First-principles data

formula & symmetry & functional & remark & calculated bandgap energy [eV] & measured \\
\hline
monoclinic Zn$_{15}$NiO$_{16}$ & No. 8 & r²SCANh & - & 1.6 & - \\
orthorhombic NbPdTe$_{5}$ & No. 63 & r²SCAN+rVV10 & - & 0.0 & - \\
tetragonal SrH(OH) & No. 129 & HSE06 & - & 4.2 & - \\
DyMg2Cr3S8 & R-3m & HSE06 & 4f levels left out & 2.5 & - \\
pyrochlore lutetium stannate & - & DD-RSH-CAM with spin-orbit coupling & - & 5.6 & - \\
tetragonal CuBe$_{2}$GaTe$_{4}$ & No. 121 & DD-r²SCANH with spin-orbit coupling & - & 1.4 & - \\
KPbVO4 & Pnma & PBEsol & - & 3.2 & - \\
Pr3Mg & I4/mmm & r2SCAN & 4f levels left out & 0.0 & - \\
monoclinic silver(II) oxide & No. 14 & an optimally tuned hybrid with spin-orbit coupling & - & 1.0 & band gap 0.7 eV (monoclinic) \\
cubic Hf$_{7}$WO$_{16}$ & No. 225 & r²SCAN0 & - & 4.3 & - \\
monoclinic calcium hexaborate & No. 14 & HSE06 & - & 7.7 & - \\
monoclinic YTa$_{3}$N$_{6}$ & No. 11 & HSEsol & - & 1.2 & - \\
triclinic Sr$_{8}$Cr$_{7}$TeO$_{32}$ & No. 1 & r2SCAN & - & 3.1 & - \\
tetragonal Ag$_{2}$SeF$_{6}$ & No. 136 & HSE06 & - & 4.1 & - \\
AuK3Te & Pnma, #62 & G0W0 with spin-orbit coupling & - & 3.1 & - \\
cubic Al$_{4}$As$_{3}$N & No. 215 & HSE06 & - & 0.7 & - \\
delafossite YCuO2 & R-3m & TASK & - & 3.5 & YCuO2 (phase not stated): optical gap 3.5 eV \\
periclase (magnesium oxide) & - & r²SCAN+U & - & 5.7 & band gap 7.7 eV (rock salt) \\
InNbO4 & P2/c & HSEsol & - & 4.9 & - \\
monoclinic Ag$_{16}$Cd$_{7}$CrSi$_{8}$O$_{32}$ & No. 5 & HSE06 & - & 1.2 & - \\
monoclinic Pr$_{3}$Re$_{2}$O$_{10}$ & No. 12 & HSE06 & 4f levels left out & 1.3 & - \\
rhombohedral Sc$_{7}$In$_{24}$GaS$_{48}$ & No. 146 & r²SCANh & - & 2.3 & - \\
BaPt2Ga5 & Immm & r2SCAN & - & 0.0 & - \\
V2TbK2RbO8 & #164 & HSE06 & 4f levels left out & 5.0 & - \\
tetragonal Ag$_{2}$CdSiTe$_{4}$ & No. 82 & HSE06 & - & 1.5 & - \\
orthorhombic Sr$_{5}$Sb$_{2}$O$_{2}$ & No. 46 & HSE06 & - & 2.0 & - \\
SnHgCu2Te3Se & #8 & HSE06 & - & 0.3 & - \\
zinc blende indium phosphide & No. 216 & HSE06 & - & 1.4 & band gap 1.34 eV (zincblende, 300 K, direct) \\
tetragonal cerium(IV) germanate & No. 141 & HSE06 & - & 3.4 & - \\
MgIn2GeN4 & Pmn21 & HSE06 & - & 2.1 & - \\
monoclinic Sc$_{5}$As$_{2}$ & No. 15 & r2SCAN & - & 0.0 & - \\
monoclinic SrWN$_{3}$ & No. 14 & HSE06 & - & 1.7 & - \\